First-principles data

Q: What does DFT (r2SCAN) give for the PdPtAg (012) surface (Imm2)?
A: The E<sub>surf</sub> is 1.42 J/m^2.

Q: What does DFT (r2SCAN) give for the Ba<sub>2</sub>YTaO<sub>6</sub> (100) surface (Fm-3m)?
A: The E<sub>surf</sub> is 1.14 J/m^2.

Q: What does DFT (r2SCAN) give for the hexagonal NiSe (11-21) surface (P6<sub>3</sub>/mmc) (remark: may be polar)?
A: The E<sub>surf</sub> is 0.80 J/m^2.

Q: What does DFT (r2SCAN) give for the (010) surface of BaPr4Ni5 (Cmcm) (no spin)?
A: The E<sub>surf</sub> is 0.17 J/m^2.

Task: estimate the DFT (r2SCAN) result for the ThRhGe (210) surface (Pnma).
Answer: E<sub>surf</sub> 1.03 J/m^2

Task: estimate the DFT (PBE) result for the CaYPb (001) surface (I4/mmm).
Answer: E<sub>surf</sub> 0.44 J/m^2

Q: What does DFT (PBE) give for the C15 HfMo<sub>2</sub> (111) surface?
A: The E<sub>surf</sub> is 2.80 J/m^2.

Task: estimate the r2SCAN+rVV10 result for the Hf<sub>2</sub>Sb<sub>3</sub>Te (100) surface (P4/nmm).
Answer: E<sub>surf</sub> 0.68 J/m^2

Q: What does DFT (r2SCAN) give for the CsCl-type LiPd (100) surface (Pm-3m)?
A: The E<sub>surf</sub> is 1.24 J/m^2.

Q: What does DFT (r2SCAN) give for the CsAc<sub>2</sub>Te<sub>3</sub> (0001) surface (P-3m1) (another termination)?
A: The E<sub>surf</sub> is 0.46 J/m^2.

Task: estimate the r2SCAN+rVV10 result for the (0001) surface of Y2C electride (R-3m).
Answer: E<sub>surf</sub> 0.98 J/m^2

Q: What does r2SCAN+rVV10 give for the ThNCl (0001) surface (R-3m)?
A: The E<sub>surf</sub> is 0.11 J/m^2.

Q: What does r2SCAN+rVV10 give for the Hf<sub>2</sub>Bi (001) surface (C2/m)?
A: The E<sub>surf</sub> is 0.62 J/m^2.

Q: What does DFT (PBE) give for the La<sub>2</sub>PTe (10-17) surface (R-3m)?
A: The E<sub>surf</sub> is 0.69 J/m^2.

Task: estimate the DFT (r2SCAN) result for the (001) surface of RbNaAl2SnSi (P4/nmm).
Answer: E<sub>surf</sub> 0.06 J/m^2

Q: What does DFT (r2SCAN) give for the CrB-type NiB (110) surface (NSP calculation)?
A: The E<sub>surf</sub> is 2.05 J/m^2.

Task: estimate the DFT (r2SCAN) result for the BaThPt<sub>2</sub> (001) surface (Pmmn).
Answer: E<sub>surf</sub> 0.24 J/m^2

Task: estimate the DFT (r2SCAN) result for the epsilon-HfH<sub>2</sub> (101) surface.
Answer: E<sub>surf</sub> 1.41 J/m^2

Q: What does r2SCAN+rVV10 give for the AcInTe<sub>2</sub> (331) surface (Fm-3m) (remark: perhaps lowered by a distortion)?
A: The E<sub>surf</sub> is 0.49 J/m^2.

Task: estimate the r2SCAN+rVV10 result for the 2H-SiC (11-20) surface.
Answer: E<sub>surf</sub> 3.08 J/m^2
Experimentally, SiC (hexagonal, P63mc) has a mean surface energy of 3 J/m².

Q: What does r2SCAN+rVV10 give for the spinel Y<sub>2</sub>CdSe<sub>4</sub> (311) surface?
A: The E<sub>surf</sub> is 0.75 J/m^2.

Q: What does DFT (r2SCAN) give for the Ca<sub>3</sub>Cu<sub>2</sub>Si<sub>2</sub> (001) surface (Immm)?
A: The E<sub>surf</sub> is 0.57 J/m^2.

Task: estimate the DFT (PBE) result for the Cu<sub>3</sub>Sb<sub>4</sub>S<sub>8</sub> (100) surface (Pm).
Answer: E<sub>surf</sub> 0.10 J/m^2

Task: estimate the r2SCAN+rVV10 result for the BaCaSb (001) surface (I4/mmm).
Answer: E<sub>surf</sub> 0.39 J/m^2

Task: estimate the r2SCAN+rVV10 result for the BaHfN<sub>2</sub> (001) surface (P4/nmm).
Answer: E<sub>surf</sub> 0.73 J/m^2

Task: estimate the r2SCAN+rVV10 result for the Th<sub>3</sub>AsO<sub>5</sub> (001) surface (C2/m).
Answer: E<sub>surf</sub> 1.52 J/m^2

Q: What does DFT (r2SCAN) give for the (001) surface of BaNi2Ge2 (I4/mmm) (no spin)?
A: The E<sub>surf</sub> is 0.81 J/m^2.

Q: What does r2SCAN+rVV10 give for the (110) surface of WOSe2 (Cmme) (remark: perhaps lowered by a distortion)?
A: The E<sub>surf</sub> is 0.28 J/m^2.

Q: What does DFT (r2SCAN) give for the Yb<sub>2</sub>Pd<sub>2</sub>Cd (211) surface (P4/mbm)?
A: The E<sub>surf</sub> is 0.97 J/m^2.

Q: What does r2SCAN+rVV10 give for the CsBePSe<sub>4</sub> (130) surface (I-4)?
A: The E<sub>surf</sub> is 0.24 J/m^2.

Q: What does DFT (r2SCAN) give for the (111) surface of Y2PdAg (Fm-3m)?
A: The E<sub>surf</sub> is 1.16 J/m^2.

Task: estimate the DFT (PBE) result for the LiPt (10-10) surface (P6<sub>3</sub>/mmc) (remark: perhaps lowered by a distortion).
Answer: E<sub>surf</sub> 1.22 J/m^2